| Formula | Space group | System | lab value | Method | Remark | Result |
|---|---|---|---|---|---|---|
| 15R-ZnS | - | point defect Br_S (site 1 of 5), site fraction 1/15 | - | r²SCAN | - | ΔE_sub 2.51 eV |
| Mn5Co2 | C2/c | (110) surface, 7.9 Å film | - | SOGGA | doubtful | DOS within ~0.2 eV of EF 1.328 states/eV per atom; spin polarization around the Fermi energy 2.57 %; highest spin magnetic moment among all atomic sites 3.161 μ_B |
| NdIrInGa4 | P4/mmm | - | - | mBEEF | - | computed band-gap energy 0.00 eV |
| AsSe | Fm-3m | - | AsSe (amorphous): optical gap = 1.55 eV (298 K, photon energy where absorption coefficient is about 8 cm-1, optical transmission) | HSE06 | - | computed band-gap energy 0.00 eV |
| MgAs3P | Pc | - | - | PBEsol | - | B0 51 GPa |
| CsBiSTe(11-20) slab | R3m | 13.0 Å thick film | - | LDA | doubtful: it includes the strain energy of another functional's geometry | specific surface energy 0.38 J m⁻² |
| Nb3Mo3PtAl | R3 | point defect Zn_Al, site fraction 1/4 | - | r²SCAN | - | ΔE_sub 0.95 eV |
| Ca5Zn4Ge | - | (110) film, about 10 Å thick (on the ordered crystal's own axes), with Sr for the outermost Ca | - | r²SCAN | - | DOS within ~0.2 eV of EF 0.732 states/eV per atom |
| SrB2C2(101) slab | I4/mcm | 8.9 Å thick film | - | HISS | - | computed direct band gap 1.423 eV |
| La2AgZn4Ge3 | C222 | point defect Al_Ge (4-fold site), site fraction 1/9 | - | PBEsol | - | ΔE_sub -0.01 eV |
| Ba2MgAu6Al | - | (11-20) slab, thickness ≈ 10 Å, indices referred to the ordered cell | - | PBEsol | - | DOS within ~0.2 eV of EF 0.413 states/eV per atom |
| La3MnGaS7 | P63 | - | - | HSE06 | not the ground state | B0 56 GPa |